Q: What does DFT-r2SCAN give for Cs2Ru(NO)(C2O4)Cl3 [P-1]?
A: The me* (DOS) is 7.8 m_e, the NC (300 K) is 5.5e+20 per cm³, the energy distance from the lowest conduction band to the next is 0.01 eV, the hole DOS mass mdh is 14 m_e, the NV (300 K) is 1.3e+21 per cm³ and the energy offset between the first and second valence bands is 0.02 eV.

Q: What does r2SCAN+rVV10 give for C4H4O2 [P21]?
A: The me* (DOS) is 2.0 m_e, the NC (300 K) is 7.2e+19 per cm³, the energy distance from the lowest conduction band to the next is 0.25 eV, the hole effective mass is 3.6 m_e, the hole DOS mass mdh is 7.0 m_e and the NV (300 K) is 4.7e+20 per cm³.

Q: What does DFT-r2SCAN give for GaSnIrS2 [Cm]?
A: The me* (DOS) is 0.43 m_e, the NC (300 K) is 7.1e+18 per cm³, the energy distance from the lowest conduction band to the next is 1.68 eV, the hole effective mass is 0.60 m_e, the hole DOS mass mdh is 0.69 m_e and the NV (300 K) is 1.4e+19 per cm³.

Task: estimate the r2SCAN+U result for huntite-type GdCr3(BO3)4.
Answer: me* (DOS) 2.3 m_e, NC (300 K) 8.8e+19 per cm³, CB1–CB2 separation within the CBM spin channel 0.04 eV, E_CBM(opposite spin) − E_CBM 0.22 eV, hole effective mass 3.7 m_e and hole DOS mass mdh 3.2 m_e

Q: What does DFT-r2SCAN give for Al4CO4 [Cmc2_1]?
A: The me* (DOS) is 0.40 m_e, the NC (300 K) is 6.3e+18 per cm³, the energy distance from the lowest conduction band to the next is 1.64 eV, the hole effective mass is 9.0 m_e, the hole DOS mass mdh is 19 m_e and the NV (300 K) is 2.1e+21 per cm³.

Q: What does DFT-r2SCAN give for KSrZnF6 [Imma]?
A: The me* (DOS) is 18 m_e, the NC (300 K) is 1.9e+21 per cm³, the hole effective mass is 3.3 m_e, the hole DOS mass mdh is 4.5 m_e, the NV (300 K) is 2.4e+20 per cm³ and the valence-band separation Ev1 − Ev2 within the VBM spin channel is 0.02 eV.

Task: estimate the DFT-r2SCAN result for La2YInO6 [P2_1/c].
Answer: me* (DOS) 0.61 m_e, NC (300 K) 1.2e+19 per cm³, energy distance from the lowest conduction band to the next 0.24 eV, hole effective mass 1.8 m_e, hole DOS mass mdh 1.9 m_e and NV (300 K) 6.7e+19 per cm³

Task: estimate the DFT-r2SCAN result for AgAuCr2Se4 [P-6m2].
Answer: me* (DOS) 2.6 m_e, NC (300 K) 1e+20 per cm³, CB1–CB2 separation within the CBM spin channel 0.69 eV, hole effective mass 0.74 m_e, hole DOS mass mdh 1.1 m_e and NV (300 K) 2.9e+19 per cm³

Q: What does DFT-r2SCAN give for Na2Sr3NpO6 [C2/m]?
A: The me* (DOS) is 25 m_e, the NC (300 K) is 3.1e+21 per cm³, the CB1–CB2 separation within the CBM spin channel is 0.11 eV, the hole DOS mass mdh is 29 m_e, the NV (300 K) is 3.9e+21 per cm³ and the valence-band separation Ev1 − Ev2 within the VBM spin channel is 0.00 eV.

Q: What does r2SCAN+rVV10 give for Tl6CdCl8 [Fm-3m]?
A: The me* (DOS) is 0.34 m_e, the NC (300 K) is 4.9e+18 per cm³, the energy distance from the lowest conduction band to the next is 0.40 eV, the hole effective mass is 0.61 m_e, the hole DOS mass mdh is 1.3 m_e and the NV (300 K) is 3.8e+19 per cm³.

Q: What does r2SCAN+rVV10 give for C12H10O2 [P-1]?
A: The me* (DOS) is 4.6 m_e, the NC (300 K) is 2.5e+20 per cm³, the energy distance from the lowest conduction band to the next is 0.07 eV, the hole effective mass is 9.5 m_e, the hole DOS mass mdh is 8.8 m_e and the NV (300 K) is 6.5e+20 per cm³.

Task: estimate the r2SCAN+U+rVV10 result for NaBiMnCl6 [P-31c].
Answer: me* (DOS) 2.0 m_e, NC (300 K) 7.3e+19 per cm³, CB1–CB2 separation within the CBM spin channel 0.03 eV, hole effective mass 25 m_e, hole DOS mass mdh 19 m_e and NV (300 K) 2.1e+21 per cm³

Q: What does DFT-r2SCAN give for Mg2PBr [R-3m]?
A: The me* (DOS) is 0.72 m_e, the NC (300 K) is 1.5e+19 per cm³, the energy distance from the lowest conduction band to the next is 1.33 eV, the hole effective mass is 0.78 m_e, the hole DOS mass mdh is 2.5 m_e and the NV (300 K) is 9.7e+19 per cm³.

Task: estimate the r2SCAN+U result for MgZnNiMnTi4O12 [P1].
Answer: me* (DOS) 13 m_e, NC (300 K) 1.2e+21 per cm³, CB1–CB2 separation within the CBM spin channel 0.01 eV, hole effective mass 24 m_e, hole DOS mass mdh 17 m_e and NV (300 K) 1.8e+21 per cm³

Task: estimate the DFT-r2SCAN result for BaPt(AsO4)2 [C2/m].
Answer: me* (DOS) 5.8 m_e, NC (300 K) 3.5e+20 per cm³, energy distance from the lowest conduction band to the next 0.56 eV, hole effective mass 2.4 m_e, hole DOS mass mdh 4.3 m_e and NV (300 K) 2.2e+20 per cm³

Q: What does DFT-r2SCAN give for BeAl2S4 [I-42m]?
A: The me* (DOS) is 0.42 m_e, the NC (300 K) is 6.9e+18 per cm³, the energy distance from the lowest conduction band to the next is 0.68 eV, the hole effective mass is 2.3 m_e, the hole DOS mass mdh is 9.3 m_e and the NV (300 K) is 7.1e+20 per cm³.